DFT results

With optB88-vdW//rev-vdW-DF2, we obtain for the CH3CH2I* → CH2CH2I* + H* step on the (0001) facet of Ru precovered with 0.6 p-cymene per nm² (1.59 nm² cell, cymene: p-cymene) (remark: the same calculation in rev-vdW-DF2 missed its lab check on clean surfaces' barriers; the saddle is mainly another motion than the bond's breaking; a reactant or product has no intact minimum; the clean surface's cell may differ in width; the clean surface's value is doubtful; further bonds break past the saddle) an ETS(covered) − ETS(clean), both relative to the gas phase of 0.13 eV. Calculations on the reaction HCOOH* + I* → HCOO* + HI* on Mo(321) precovered with 5.4 I per nm² (slab area 1.11 × 10⁻¹⁴ cm² per cell) with RPBE//rev-vdW-DF2 (remark: the layer rearranges into a higher form than its reference, and a lower one may exist; the path's real top is probably higher; only an estimate, as no saddle converged; it binds differently on the clean surface) yield an ETS(covered) − ETS(clean), both relative to the gas phase of 2.76 eV. Calculations on the elementary step Ta(CH3)3Cl2* → Ta(CH3)3Cl* + Cl* on TaSi2(10-12) (Si termination) with N(CH3)2 pre-adsorbed at 3.9 per nm² (slab area 1.53 × 10⁻¹⁴ cm² per cell) with r2SCAN+rVV10//rev-vdW-DF2 (remark: the same calculation in rev-vdW-DF2 missed its lab check on clean surfaces' barriers; it binds differently on the clean surface) yield an ETS(covered) − ETS(clean), both relative to the gas phase of 1.77 eV. Calculations on the Mo3Si(110) surface reaction SiBr4* → SiBr3* + Br* (Si-terminated slab, 11.8 at./nm² of preadsorbed Si) (slab area 1.35 × 10⁻¹⁴ cm² per cell) with rev-vdW-DF2 (remark: this method missed its lab check on clean surfaces' barriers; the saddle is mainly another motion than the bond's breaking; it binds differently on the clean surface; the clean surface's value is doubtful) yield an ETS(covered) − ETS(clean), both relative to the gas phase of 0.37 eV. Calculations on the CH3OH* → CH3* + OH* elementary step on rhodium (211) with 1.7 acac ligands per square nanometre (1.78 nm² cell, acac: acetylacetonate) with r2SCAN+rVV10//rev-vdW-DF2 (remark: the same calculation in rev-vdW-DF2 missed its lab check on clean surfaces' barriers; the slab's lower magnetic state isn't used; the clean surface's cell may differ in width) yield an ETS(covered) − ETS(clean), both relative to the gas phase of 0.00 eV. Calculations on the reaction Si2Cl6* → 2 SiCl3* on Si-terminated NbSi2(10-12) precovered with 3.3 N(CH3)2 per nm² (1.53 nm² cell) with optB88-vdW//rev-vdW-DF2 (remark: the same calculation in rev-vdW-DF2 missed its lab check on clean surfaces' barriers; the surface itself rearranges; the layer rearranges into a higher form than its reference, and a lower one may exist; the search may have missed a lower arrangement of the layer; a lower path, on which other bonds change too, may exist; the clean surface's value is doubtful; only an estimate, as no saddle converged; it binds differently on the clean surface) yield an ETS(covered) − ETS(clean), both relative to the gas phase of 1.46 eV. Calculations on the reaction Ta((CH3)3CN)(N(CH3)2)* → Ta(N(CH3)2)* + (CH3)3CN* on Al-terminated Al3Ta(110) precovered with 17.2 Al per nm² (slab area 1.4 × 10⁻¹⁴ cm² per cell) with optB88-vdW//rev-vdW-DF2 (remark: the same calculation in rev-vdW-DF2 missed its lab check on clean surfaces' barriers; the barrier may be too high, as the path starts above the reactants' lowest state; the saddle has no imaginary mode on a rigid slab; the surface itself rearranges; a lower path, on which other bonds change too, may exist) yield an ETS(covered) − ETS(clean), both relative to the gas phase of -0.39 eV. Calculations on dissociation of adsorbed H2O2 into 2 OH* on Ir(111) precovered with 1.9 EtCp nm⁻² (slab area 1.61 × 10⁻¹⁴ cm² per cell) with RPBE//rev-vdW-DF2 (remark: it binds differently on the clean surface; the clean surface's cell may differ in width) yield an ETS(covered) − ETS(clean), both relative to the gas phase of 0.16 eV. With optB88-vdW//rev-vdW-DF2, we obtain for the elementary step SiHCl3* → SiHCl2* + Cl* on CoSi(100) (Co/Si termination, CO precoverage 3.4 nm⁻²) (slab area 1.17 × 10⁻¹⁴ cm² per cell) (remark: the same calculation in rev-vdW-DF2 missed its lab check on clean surfaces' barriers; only an estimate, as no saddle converged; the clean surface's value is doubtful) an ETS(covered) − ETS(clean), both relative to the gas phase of -0.22 eV. With RPBE//rev-vdW-DF2, we obtain for the reaction SiHCl3* → SiHCl2* + Cl* on Ru/Si-terminated CsCl-type RuSi(110) precovered with 7.2 Cl per nm² (slab area 0.97 × 10⁻¹⁴ cm² per cell) (remark: the surface itself rearranges; the layer rearranges into a higher form than its reference, and a lower one may exist; DFT didn't follow the whole path; it binds differently on the clean surface; the clean surface's value is doubtful) an ETS(covered) − ETS(clean), both relative to the gas phase of 1.48 eV. Calculations on HI* decomposition into H* + I* on aluminum/rhodium-terminated RhAl(110) with 4.9 I per nm² already adsorbed (slab area 1.01 × 10⁻¹⁴ cm² per cell) with optB88-vdW//rev-vdW-DF2 (remark: the same calculation in rev-vdW-DF2 missed its lab check on clean surfaces' barriers; a lower path, on which other bonds change too, may exist; it binds differently on the clean surface; the clean surface's value is doubtful) yield an ETS(covered) − ETS(clean), both relative to the gas phase of 0.67 eV. With RPBE//rev-vdW-DF2, we obtain for the reaction SiH3N(CH3)2* → SiH2N(CH3)2* + H* on Si-terminated PtSi(011) (axes b < a < c) precovered with 3.8 PF3 per nm² (slab area 1.58 × 10⁻¹⁴ cm² per cell) (remark: counts from the reactant's rearranged layer) an ETS(covered) − ETS(clean), both relative to the gas phase of 1.06 eV. With RPBE//rev-vdW-DF2, we obtain for the elementary step SiH2I2* → SiHI2* + H* on the Si termination of tetragonal WSi2(112) at 12.9 nm⁻² O precoverage (slab area 1.24 × 10⁻¹⁴ cm² per cell) (remark: the surface itself rearranges; may include a further rebuilding of the surface; it binds differently on the clean surface) an ETS(covered) − ETS(clean), both relative to the gas phase of 1.21 eV. Calculations on Cl loss from MoOCl4* to give MoOCl3* and Cl* on the Si-terminated (112) facet of tetragonal-phase MoSi2 already covered by 6.5 Cl adatoms per nm² (slab area 1.24 × 10⁻¹⁴ cm² per cell) with r2SCAN+rVV10//rev-vdW-DF2 (remark: the same calculation in rev-vdW-DF2 missed its lab check on clean surfaces' barriers; the saddle has no imaginary mode on a rigid slab; the surface itself rearranges; the layer rearranges into a higher form than its reference, and a lower one may exist; may include a further rebuilding of the surface; it binds differently on the clean surface) yield an ETS(covered) − ETS(clean), both relative to the gas phase of 2.23 eV. With r2SCAN+rVV10//rev-vdW-DF2, we obtain for the reaction SiHCl3* → SiHCl2* + Cl* on Ni/Si-terminated NiSi(111) precovered with 2.6 PF3 per nm² (1.16 nm² cell) (remark: the same calculation in rev-vdW-DF2 missed its lab check on clean surfaces' barriers; the layer rearranges into a higher form than its reference, and a lower one may exist; the saddle is mainly another motion than the bond's breaking; it binds differently on the clean surface) an ETS(covered) − ETS(clean), both relative to the gas phase of -0.05 eV. Calculations on the reaction AlH3(N(CH3)3)* → AlH2(N(CH3)3)* + H* on Al/Ni-terminated NiAl(110) precovered with 0.6 iPr-amd per nm² (1.64 nm² cell, iPr-amd: N,N'-diisopropylacetamidinate) with rev-vdW-DF2 (remark: this method missed its lab check on clean surfaces' barriers; the clean surface's cell may differ in width) yield an ETS(covered) − ETS(clean), both relative to the gas phase of 0.03 eV.